We ran RPBE at r2SCAN's lattice on the (Cd_In–N_P) defect complex in zinc-blende InP [F-43m] (charge state -1, C_3v symmetry) and found that its average distance between the defect N and its 3 neighbouring In atoms in a supercell of 64 lattice sites sampled at a single k-point is 2.218 Å.